DFT results

marcasite FeTe2 (space group Pnnm), (010) surface, 6.3 Å film by RPBE (remark: doubtful) → DOS at the Fermi level 0.674 states/eV per atom
Ag₂O, (111)-oriented slab, around 11 Å in thickness by DFT-PBEsol → valence band maximum below the vacuum level 5.1 eV
Pb₂Si₂Ge₃C (space group Fmm2, no. 42) by DFT-PBEsol (remark: doubtful: the cell and its end members may not have kept one structure) → mixing enthalpy with respect to P-4m2 PbSiGe₂ and P-4m2 PbSiC₂ 76.17 meV per atom
rutile ZnF2 (space group P42/mnm), (001) surface, 7.8 Å film by HSE06@PBE → calculated energy band gap 6.0 eV; vs experiment: bulk ZnF2 (P42/mnm): band gap = 7.0 eV
GeSe₂ (space group I-42d, no. 122) by DFT-HSE06 → calculated energy band gap 2.5 eV; vs experiment: GeSe2 (amorphous): optical gap = 2.24 eV (298 K, approximate)
Hf₂SnSiO₈ (space group I-4m2, no. 119) by DFT-PBE (remark: doubtful: it includes the strain energy of another functional's geometry) → formation energy from the elements -2.7 eV atom⁻¹
InAlN2 (space group Pna21), (100) surface, 14.3 Å film by DFT-PBEsol → valence band maximum below the vacuum level 5.4 eV
(11-20) InBP₂ surface (space group R3m, no. 160), thickness t = 7.4 Å by DFT-PBE → mean NN distance 2.096 Å, z_max − z_min of the slab's atomic positions 6.597 Å, minimum interatomic distance 1.923 Å
Cd4Te3Se (space group Pm-3m) by DFT-PBEsol → atomic volume 26 Å3/atom
GeBi₂Sb₂Te₇ (space group P-3m1, no. 164), neutral Sb-on-Bi antisite, 36 atoms per supercell, pure elements as reference by rev-vdW-DF2 → E_f 0.2 eV
Sr4HfZrTi2O12 (space group I4/mmm) by LAK (remark: doubtful) → hole effective mass (harmonic mean over directions) 1.345 mₑ
ZnSiCS, (11-20) film, about 8 Å thick (on the ordered crystal's own axes), with Se for the outermost S by DFT-PBE → calculated lowest direct band-gap energy E_dir 0.855 eV
GeSe (space group Pnma, no. 62), neutral vacant Ge site, (100) biaxial strain ε = +2%, 32-atom cell, Se-rich limit by DFT-PBE (remark: doubtful: it includes the strain energy of another functional's geometry) → E_f 1.2 eV
Li₂PdO₂ (space group Immm, no. 71), N on the O site, 6.25% N doping by DFT-PBE → total magnetic moment per cell 1 μB, maximum atom-resolved spin moment 0.369 μB
Cu₃SnO₄, ultrathin sheet by PBE+D3(BJ) → calculated energy band gap 0.0 eV
Tl₂InSbS₄ (space group I-42m, no. 121) by AM05 (remark: doubtful) → electron effective mass 0.35 mₑ
CuAlTi₂O₆ (space group R3, no. 146), neutral vacant Cu site, supercell of 40 atoms by DFT-r2SCAN → calculated largest gap near E_F 1.242 eV, calculated gap between the highest occupied and lowest unoccupied levels 0.018 eV
(010) NbW surface (space group Cmmm, no. 65), thickness t = 4.5 Å by WC → work function Φ 4.6 eV
WMoO4 (space group Cm) by HSE06@PBE → calculated lowest direct band-gap energy E_dir 2.145 eV
(001) rock-salt ScP surface, thickness t = 13.3 Å by DFT-PBE → average DOS within approximately ±0.2 eV of the Fermi level 0.119 states/eV per atom
Mn₂SbPSe₆ (space group R3, no. 146), ultrathin sheet, number of layers: 1 by DFT-r2SCAN → magnetic moment 0.8 μB/atom
(110) Pt₃NiS₄ surface (space group Pmmm, no. 47), thickness t = 14.9 Å by DFT-PBE → EA 5.3 eV
IrO2 (space group Pa-3) by TPSS (remark: doubtful) → average DOS within approximately ±0.4 eV of the Fermi level 0.615 states/eV per atom
Bi3SbTe6, sheet by HSE06@PBE → valence band maximum below the vacuum level 5.4 eV
Ga₃PAs₂ (space group Pmn2₁, no. 31) by DFT-PBEsol → cell parameter a 3.952 Å, b 11.87 Å, c 5.570 Å, D_calc 4.959 g/cm3, mean NN distance 2.398 Å, minimum interatomic distance 2.359 Å
ZrSi₂ (space group Fddd, no. 70), Ga on the Si site, 1-in-24 replacement by DFT-PBE → cell parameter a 5.119 Å, b 8.707 Å, c 9.019 Å, avg. dopant–NN distance (14 neighbors) 2.996 Å, atomic volume change ΔΩ/Ω_0 0.603 %
(001) rock-salt SnTe surface (space group Fm-3m, no. 225), thickness t = 9.4 Å by DFT-PBEsol → specific surface energy 0.3 J/m2
CsNaBeF4 (space group P63) by DFT-PBEsol → static ε_r 5
TiGeSi (space group Imm2), (010) surface, 5.2 Å film by DFT-r2SCAN (remark: doubtful: it includes the strain energy of another functional's geometry) → specific surface energy 1.7 J/m2
(101) InTe surface (space group I4/mcm, no. 140), thickness t = 8.1 Å by HSEsol → EA 4.0 eV
Li₂BaMgAs₂O₈ (space group P-3, no. 147) by DFT-PBEsol → D_calc 4.457 g/cm3, mean NN distance 1.858 Å, cell parameter a 5.196 Å, c 7.224 Å, average distance from As to its 4 nearest neighbors 1.715 Å
ordered GeS₀.₅Se₁.₅, neutral vacant Se site (site 3 of 3) in a sheet, supercell of 36 atoms by PBE+D3(BJ) (remark: doubtful) → work function Φ 5.4 eV